First-principles data

| crystal | space group | system | method | remark | result | experiment |
|---|---|---|---|---|---|---|
| monoclinic Rb$_{2}$MoO$_{4}$ | - | +2.25% strain applied along the [100] axis | PBE | - | directionally averaged hole effective mass (harmonic mean) 4.322 m_e; uniaxial stress (+ tensile, − compressive) 0.621 GPa | - |
| zinc blende AlSb | - | +1% strain along the [111] axis, no transverse cell relaxation | r2SCAN | - | directionally averaged hole effective mass (harmonic mean) 0.201 m_e | unstrained AlSb (F-43m): hole mass = 0.39 m_e |
| Rb$_{4}$Br$_{3}$Cl | Pm-3m, #221 | - | PBE | - | directionally averaged hole effective mass (harmonic mean) 1.591 m_e; Hill-averaged shear modulus G$_{H}$ 6.61 GPa; E$_{VRH}$ 16.82 GPa; single-crystal elastic constant C11 28.03 GPa; single-crystal elastic constant C12 4.51 GPa | - |
| YLuSi2O7 | C2/m | - | PBE | doubtful | directionally averaged hole effective mass (harmonic mean) 2.671 m_e | - |
| alpha-GeTe | R3m, #160 | (0001) in-plane biaxial strain of +1.5% | revPBE | - | directionally averaged hole effective mass (harmonic mean) 0.261 m_e; strain energy per atom 3.375 meV per atom; mean biaxial stress (tension positive) 1.168 GPa | GeTe (R3m): hole mass = 0.3 m_e (2e+20 carriers per cm³, density-of-states) |
| cubic BaZrO$_{3}$ | Pm-3m, #221 | +1.2% strain applied along the [111] axis | PBEsol | - | directionally averaged hole effective mass (harmonic mean) 1.173 m_e; strain energy per atom 1.358 meV per atom; uniaxial stress (+ tensile, − compressive) 2.615 GPa | - |
| SrZrO3 | Pnma | - | PBEsol | doubtful | directionally averaged hole effective mass (harmonic mean) 3.691 m_e | - |
| GaAlBP$_{3}$ | C222$_{1}$, #20 | - | PW91 | - | directionally averaged hole effective mass (harmonic mean) 0.316 m_e | - |
| In$_{5}$P$_{4}$As | I-4m2, #119 | (001) in-plane biaxial strain of +1.5% | r2SCAN | - | directionally averaged hole effective mass (harmonic mean) 0.124 m_e; strain energy per atom 3.109 meV per atom; mean biaxial stress (tension positive) 1.270 GPa | - |
| Sc$_{4}$InN$_{5}$ | R-3m, #166 | (0001) in-plane biaxial strain of -2% | WC | doubtful: the gap is so narrow that the bands may be inverted | directionally averaged hole effective mass (harmonic mean) 0.378 m_e | - |
| Pb$_{2}$TiSnO$_{6}$ | Pmm2, #25 | - | PBEsol | - | directionally averaged hole effective mass (harmonic mean) 0.602 m_e | - |
| CdI2-type MgI$_{2}$ | P-3m1, #164 | (0001) in-plane biaxial strain of +1.2% | vdW-DF2 | - | directionally averaged hole effective mass (harmonic mean) 0.607 m_e; strain energy per atom 1.809 meV per atom; mean biaxial stress (tension positive) 0.642 GPa | - |
| In$_{4}$Se$_{3}$S | P3m1, #156 | - | LDA | - | directionally averaged hole effective mass (harmonic mean) 0.117 m_e; Hill-averaged shear modulus G$_{H}$ 15.35 GPa; E$_{VRH}$ 39.40 GPa; single-crystal elastic constant C11 73.47 GPa; single-crystal elastic constant C12 24.53 GPa | - |
| Cd$_{4}$S$_{3}$Se | P-43m, #215 | +2% strain along the [110] axis, no transverse cell relaxation | PBE | - | directionally averaged hole effective mass (harmonic mean) 0.240 m_e; strain energy per atom 2.143 meV per atom; uniaxial stress (+ tensile, − compressive) 1.531 GPa | - |
| Pb$_{3}$ZrHf$_{2}$O$_{9}$ | P4/mmm, #123 | - | r2SCAN | doubtful | directionally averaged hole effective mass (harmonic mean) 0.502 m_e | - |
| perovskite BaSnO$_{3}$ | - | -1.5% strain along the [001] axis, no transverse cell relaxation | revPBE | doubtful | directionally averaged hole effective mass (harmonic mean) 1.039 m_e | - |
| Li$_{2}$W$_{2}$O$_{7}$ | P-1, #2 | (001) in-plane biaxial strain of -1% | PBEsol | doubtful | directionally averaged hole effective mass (harmonic mean) 4.533 m_e | - |
| Ga$_{4}$Se$_{3}$S | Pm, #6 | - | PBE+D3(BJ) | - | directionally averaged hole effective mass (harmonic mean) 0.256 m_e; Hill-averaged shear modulus G$_{H}$ 19.59 GPa; E$_{VRH}$ 48.80 GPa; Poisson's ratio (Hill) 0.245 | - |
| CdZnTe$_{2}$ | R3m, #160 | +3.38% shear, axes [1-100] and [11-20] | PBEsol | - | directionally averaged hole effective mass (harmonic mean) 0.166 m_e; strain energy per atom 2.195 meV per atom; tangential stress 0.671 GPa | - |
| CuSbTe$_{2}$ | Pnma, #62 | - | RPBE+D3 | doubtful: the gap is so narrow that the bands may be inverted | directionally averaged hole effective mass (harmonic mean) 0.432 m_e | - |
| GeSc$_{2}$SeTe$_{3}$ | Imm2, #44 | - | r2SCAN | - | directionally averaged hole effective mass (harmonic mean) 0.283 m_e | - |
| Li$_{8}$Te$_{3}$O | Pm-3m, #221 | - | PBE | - | directionally averaged hole effective mass (harmonic mean) 0.632 m_e | - |
| eitelite Na$_{2}$MgC$_{2}$O$_{6}$ | - | 5 GPa | r2SCAN | doubtful | directionally averaged hole effective mass (harmonic mean) 6.012 m_e | - |
| RbKMnF$_{4}$ | I4mm, #107 | - | r2SCAN | - | directionally averaged hole effective mass (harmonic mean) 1.232 m_e; maximum local spin moment 4.611 μ_B | - |